DFT results

formula  space group  functional  mean imaginary part of the interband dielectric function from 800 to 2500 nm
Sc6PdSn2  P-62m  DFT-r2SCAN  27
Mg3Ag2  I4/mmm  DFT-r2SCAN  16